Crystal, Space group, System, Functional, Remark, Result
La6P4TeSe, C2/m, -, PET-OMat-S (machine-learned potential), -, volume 28.8 Å³ per atom
Ge6SSeTe4, P3m1, -1% biaxial strain in the (0001) plane, HSE, -, computed smallest direct gap 0.959 eV
CdCaC4N4S4, C2, -, HSE, doubtful: two programs disagree under PBEsol, β of the conventional cell 96.11 °
CdAu2I4, P-42m, -, r²SCAN, without LO-TO splitting, highest zone-center phonon frequency 142 cm⁻¹